Calculated properties

SnZnAsP [No. 24] (+1.2% uniaxial strain parallel to [100]) was studied in DFT (LDA), where its computed band gap equals 0.16 eV.
Ga₂BaB₂Se₇ [No. 155] was studied in WC, where its ΔE_f equals -0.45 eV/atom.
Within MACE-MPA-0+D3(BJ) (machine-learned potential), SrNaSbCl₆ [No. 149] is found to have a polycrystalline shear modulus in the Voigt-Reuss-Hill approximation of 8.26 GPa, a modulus of elasticity (Hill average) of 21.64 GPa, an elastic constant C11 of 32.98 GPa, an elastic constant C12 of 17.21 GPa, an elastic constant C13 of 12.66 GPa and an elastic constant C33 of 23.73 GPa.
Cd₅Hg₃S₇Se [No. 156] was studied in PET-MAD-S 1.6 (machine-learned potential), where its elastic constant C44 equals 11.05 GPa, its polycrystalline Poisson's ratio ν (Hill average) equals 0.388, its longitudinal wave speed c_L in a polycrystal equals 3.575 km/s, its speed of sound (shear waves, polycrystal) equals 1.531 km/s and its θ_D from the mean sound velocity equals 173.7 K.
AlVCo [No. 107] was studied in MACE-MPA-0 (machine-learned potential), where its minimum optical phonon frequency ω_min at the Γ point (imaginary modes negative) equals 163.1 1/cm.
SnW₂Hf [No. 11] was studied in DFT-PBEsol, where its electronic DOS in a window of about ±0.2 eV centered on the Fermi energy equals 0.546 states/eV per atom.
Within r2SCAN+rVV10, C5H9Br4Hg2NO2 [P1] (remark: doubtful: it includes the strain energy of another functional's geometry) is found to have a ΔE_f of -0.50 eV/atom.
ZnAl₅Y₄ [No. 38] (+1% strain along [100], no Poisson relaxation) was studied in DFT-PBEsol, where its electronic DOS in a window of about ±0.2 eV centered on the Fermi energy equals 0.796 states/eV per atom, its E_strained − E_unstrained equals 1.031 meV atom⁻¹ and its uniaxial stress σ (positive in tension) equals 1.519 GPa.